Simulation summary

HSE06 run on Na2Be2O3 (space group I213) finished: magnetic moment per atom = 0.00 Bohr magnetons per atom
r2SCAN+rVV10 run on triclinic (Se₇S)(SCl₂)(SeCl₂) (space group P1) finished: magnetic moment per atom = 0.00 Bohr magnetons per atom
r2SCAN+U+rVV10 run on hexagonal VMoCl₆ (space group P-62m) finished: magnetic moment per atom = 0.00 Bohr magnetons per atom
r2SCAN+U run on tetragonal Cs₃MnF₆ (space group I4/mmm) (remark: the magnetic order is undecided) finished: magnetic moment per atom = 0.40 Bohr magnetons per atom
PBE run on K3CrS4 (space group Fmm2) finished: magnetic moment per atom = 0.12 Bohr magnetons per atom
PBE run on KCrS2 (space group Fd-3m) finished: magnetic moment per atom = 0.75 Bohr magnetons per atom
r2SCAN run on monoclinic K₂SrSnI₆ (space group P2/m) finished: magnetic moment per atom = 0.00 Bohr magnetons per atom
r2SCAN run on cubic VTc₂Ga (space group Fm-3m) finished: magnetic moment per atom = 0.00 Bohr magnetons per atom
r2SCAN run on Sr2CuF6 (space group I4/mmm) finished: magnetic moment per atom = 0.00 Bohr magnetons per atom
r2SCAN run on monoclinic Y₂Nb₃Si₄ (space group P2₁/c) finished: magnetic moment per atom = 0.00 Bohr magnetons per atom
r2SCAN+rVV10 run on monoclinic Na₂MgSiS₄ (space group Pc) finished: magnetic moment per atom = 0.00 Bohr magnetons per atom
r2SCAN+rVV10 run on cubic CsPtHg₃ (space group Pm-3m) finished: magnetic moment per atom = 0.00 Bohr magnetons per atom
r2SCAN+rVV10 run on cubic CsKSnI (space group F-43m) finished: magnetic moment per atom = 0.00 Bohr magnetons per atom
r2SCAN run on YZnAlSi2 (space group P3m1) finished: magnetic moment per atom = 0.00 Bohr magnetons per atom
PBE run on rhombohedral AgBa₂O₂Cl (space group R-3m) finished: magnetic moment per atom = 0.00 Bohr magnetons per atom
r2SCAN run on monoclinic BaMg₃TiN₄ (space group Cm) finished: magnetic moment per atom = 0.00 Bohr magnetons per atom
r2SCAN+U run on rhombohedral Zn₃FeInO₆ (space group R3m) finished: magnetic moment per atom = 0.00 Bohr magnetons per atom
HSE06 run on trigonal KBiZn₂Te₄ (space group P-3m1) finished: magnetic moment per atom = 0.00 Bohr magnetons per atom
r2SCAN+rVV10 run on orthorhombic Rb₂VRh₃As₄ (space group Cmme) (remark: the magnetic order is undecided) finished: magnetic moment per atom = 0.00 Bohr magnetons per atom
r2SCAN run on orthorhombic K₃OCl (space group Cmcm) finished: magnetic moment per atom = 0.00 Bohr magnetons per atom
r2SCAN+rVV10 run on Rb4SnSeCl4 (space group C2/m) finished: magnetic moment per atom = 0.00 Bohr magnetons per atom
r2SCAN run on monoclinic BaFeAs₂ (space group P2₁/m) finished: magnetic moment per atom = 0.00 Bohr magnetons per atom
r2SCAN run on tetragonal Co₂Ga₂Ge (space group P-4c2) finished: magnetic moment per atom = 0.01 Bohr magnetons per atom
r2SCAN run on cubic NaScS₂ (space group Fd-3m) finished: magnetic moment per atom = 0.00 Bohr magnetons per atom